Crystal  Symmetry  Case  Method  Remark  Isotropic ²⁷Al hyperfine coupling a [MHz]  Axial ²⁷Al hyperfine coupling b (A∥ = a + 2b) [MHz]
aluminum nitride  -  Y–Mg complex (Y_{Al}–Mg_{Al}), charge +1, spin 1, about C1 symmetry, nucleus: Al with 4 N at 1.86 to 1.90 Å, 3.66 Å from the atom with the most spin  PBEsol on HSE06 geometries  the isotropic part lacks core polarization  -8.54  0.21
alpha-alumina  R3̄c  Zr–La complex (Zr_{Al}–La_{Al}), charge -1, spin 1, about C1 symmetry, nucleus: Al with 6 O at 1.83 to 2.03 Å, 3.53 Å from the atom with the most spin  DD-PBE0 on HSE06 geometries  the isotropic part lacks core polarization  10.2  0.63